Task: estimate the CCSD(T)//ωB97X-D3(BJ) result for the gas-phase addition reaction of WO₂Cl₂ with GeH₄ giving W(GeH₃O)(OH)Cl₂ (remark: not checked against measurements; strong spin-orbit coupling is left out; its basis overbinds saddles with such heavy atoms, so the barrier is probably too low).
Answer: ΔH‡ (298 K, singlet path, vs. separated reactants) 210.8 kJ mol⁻¹

Q: What does PBE0-D3(BJ)//ωB97X-D3(BJ) give for Ir(hfac)(CO)₂ + HI → IrH(hfac)I(CO)₂ (gas phase, oxidative addition) (hfac: hexafluoroacetylacetonate) (remark: the same calculation in ωB97M-V missed its lab check on activation energies)?
A: The ΔH‡ (298 K, singlet path, vs. separated reactants) is 17.6 kJ mol⁻¹.

Task: estimate the PW6B95-D3(BJ)//ωB97X-D3(BJ) result for the gas-phase addition Mo((CH3)3CN)2(N(CH3)2)2 + HCl → Mo((CH3)3CNH)((CH3)3CN)(N(CH3)2)2Cl (remark: not checked against measurements).
Answer: ΔH‡ (298 K, singlet path, vs. separated reactants) -34.7 kJ mol⁻¹

Q: What does PW6B95-D3(BJ)//ωB97X-D3(BJ) give for the gas-phase ligand exchange TaH3F2 + SiH4 → TaH4F + SiH3F (remark: not checked against measurements; the saddle lies below the separated products)?
A: The ΔH‡ (298 K, singlet path, vs. separated reactants) is 83.8 kJ mol⁻¹.

Task: estimate the CCSD(T)//ωB97X-D3(BJ) result for the vapor-phase ligand metathesis of Al(CH₃)₂Cl with SiF₄ giving Al(CH₃)ClF and SiF₃CH₃ (remark: not checked against measurements).
Answer: ΔH‡ (298 K, singlet path, vs. separated reactants) 48.0 kJ mol⁻¹

Task: estimate the ωB97M-V//ωB97X-D3(BJ) result for the gas-phase oxidative addition of Si₂H₆ to IrH(CO)₃ to form IrH(SiH₃)₂(CO)₃ (remark: this method missed its lab check on activation energies).
Answer: ΔH‡ (298 K, singlet path, vs. separated reactants) 14.7 kJ mol⁻¹

Q: What does PBE0-D3(BJ)//ωB97X-D3(BJ) give for the gas-phase abstraction Ta(N(CH3)2)5 + H → Ta(CH3NCH2)(N(CH3)2)4 + H2 (remark: the same calculation in ωB97M-V missed its lab check on activation energies)?
A: The activation enthalpy at 298 K relative to the separated reactants on the doublet surface is -5.4 kJ mol⁻¹.

Q: What does ωB97M-V//ωB97X-D3(BJ) give for the gas-phase reaction MoO2(acac)2 + SiH(NH2)3 → MoH(O)(OSi(NH2)3)(acac)2 (second reactant: a molecular model of a hydride on nitride; surface modeled: silicon nitride; acac: acetylacetonate) (remark: not checked against measurements)?
A: The ΔH‡ (298 K, singlet path, vs. separated reactants) is 82.0 kJ mol⁻¹.

Task: estimate the PBE0-D3(BJ)//ωB97X-D3(BJ) result for the gas-phase protolysis Cu(hfac)(vtms) + HI → Cu(vtms)I + Hhfac (Hhfac: hexafluoroacetylacetone (enol), hfac: hexafluoroacetylacetonate, vtms: vinyltrimethylsilane, SiC5H12) (remark: the same calculation in ωB97M-V missed its lab check on activation energies).
Answer: ΔH‡ (298 K, singlet path, vs. separated reactants) -3.2 kJ mol⁻¹

Task: estimate the ωB97M-V//ωB97X-D3(BJ) result for the gas-phase abstraction Zn(C2H5)2 + NH2 → Zn(CH3CH)(C2H5) + NH3 (remark: this method missed its lab check on activation energies).
Answer: activation enthalpy at 298 K relative to the separated reactants on the doublet surface 20.8 kJ mol⁻¹

Q: What does ωB97M-V//ωB97X-D3(BJ) give for the gas-phase silylation reaction SiH₂I₂ + SiHCl₃ → SiH₂ISiCl₃ + HI (remark: not checked against measurements)?
A: The ΔH‡ (298 K, singlet path, vs. separated reactants) is 238.1 kJ mol⁻¹.

Q: What does ωB97M-V//ωB97X-D3(BJ) give for the gas-phase reaction Hf(CH3O)(MeCp)2(CH3) + SiH3NHSiH3 → Hf(N(SiH3)2)(CH3O)(MeCp)2 + CH4 (second reactant: a molecular model of an imide bridge; surface modeled: silicon nitride) (remark: not checked against measurements)?
A: The ΔH‡ (298 K, singlet path, vs. separated reactants) is 70.7 kJ mol⁻¹.

Task: estimate the PBE0-D3(BJ)//ωB97X-D3(BJ) result for the gas-phase reaction Rh(Me-amd)(CO)₂ + CH₃ → Rh(CH₃NC(CH₃)NCH₂)(CO)₂ + CH₄ (Me-amd: N,N'-dimethylacetamidinate) (remark: the same calculation in ωB97M-V missed its lab check on activation energies).
Answer: activation enthalpy at 298 K relative to the separated reactants on the doublet surface 13.9 kJ mol⁻¹

Q: What does ωB97M-V//ωB97X-D3(BJ) give for the gas-phase abstraction Ir(Me-amd)(CO)2 + NH2 → Ir(CH3NC(CH3)NCH2)(CO)2 + NH3 (Me-amd: N,N'-dimethylacetamidinate) (remark: this method missed its lab check on activation energies)?
A: The activation enthalpy at 298 K relative to the separated reactants on the doublet surface is -15.4 kJ mol⁻¹.

Q: What does PBE0-D3(BJ)//ωB97X-D3(BJ) give for the vapor-phase ligand metathesis of NiCl₂ with GeH₄ giving NiHCl and GeH₃Cl (remark: not checked against measurements; the saddle lies below the separated products)?
A: The activation enthalpy at 298 K relative to the separated reactants on the triplet surface is 56.3 kJ mol⁻¹.

Q: What does PW6B95-D3(BJ)//ωB97X-D3(BJ) give for the gas-phase reaction GaF₃ + PH₃ → Ga(PH₂)F₂ + HF (remark: the same calculation in ωB97M-V missed its lab check on activation energies)?
A: The ΔH‡ (298 K, singlet path, vs. separated reactants) is 34.2 kJ mol⁻¹.